crystal & case & functional & remark & result \\
\hline
α-Al2O3 & point defect Na(Al), total magnetic moment 3 μB for q = +1 and 2 μB for q = 0 & r²SCAN & the spin is unsure; from an extrapolated curve; such values missed their lab check & reorganization energy in charge state +1, from the optimized geometry of charge state 0 0.58 eV; dimensionless Huang–Rhys coupling constant S for the defect relaxing in charge state +1 from its charge 0 geometry 8.0 \\
SiCl4* → SiCl3* + Cl* on Si-terminated TaSi2(10-12) with 11.8 Si/nm² preadsorbed & slab cell with a surface area of 1.53 nm² & optB88-vdW//rev-vdW-DF2 & the same calculation in rev-vdW-DF2 missed its lab check on clean surfaces' barriers; DFT didn't follow the whole path; it binds differently on the clean surface & transition-state destabilisation relative to the clean surface, both energies referenced to the gas (positive = less stable) -0.07 eV \\